Computed values

Crystal, Space group, System, Theory, Remark, Result
GeNbSe4, P21, -, r2SCAN+rVV10, -, theoretical direct band gap 0.86 eV
monoclinic CdZnTe2, Cm, -, r2SCAN+rVV10, -, one-dimensional r.m.s. amplitude of vibration of cadmium atoms at 298 K 0.148 Å; one-dimensional r.m.s. amplitude of vibration of zinc atoms at 298 K 0.136 Å; one-dimensional r.m.s. amplitude of vibration of tellurium atoms at 298 K 0.122 Å
monoclinic La2IrGa2, C2/m, Mössbauer signal from 193Ir nuclei, r2SCAN, -, QS(Ir) -6.11 mm/s; electric field gradient (EFG) V_zz at iridium nuclei -36.9 ×10²¹ V/m²; η of the EFG at Ir 0.68
hexagonal zinc oxide, P6_3mc, "vanadium substitutional on zinc, site 2b at 1/3 2/3 0.83, in the growth that favours it most", r2SCAN with HSE06 band edges, further charges may be stable, formation energy with the Fermi level at midgap -1.05 eV
C, Fd-3m, As on C's site next to P on C's site, HSE06, -, "binding energy ((As_C–P_C)^• from As_C^• + P_C^×, positive if bound) -1.16 eV"
A-type yttria, -, "Hf_Y defect, in the growth that favours it most", r2SCAN with HSE06 band edges, -, formation energy with the Fermi level at midgap -0.62 eV
GeBi2Te4 on ZnPS3, -, -, r2SCAN+rVV10, -, potential step due to the interface dipole 0.061 eV
Cu(O2)F2, C2/m, -, r2SCAN+rVV10, -, CBM effective mass 19.00 m_e